Mo₂IrB₂ in No. 58 | r²SCAN | elastic shear modulus 156 GPa | E-modulus 405 GPa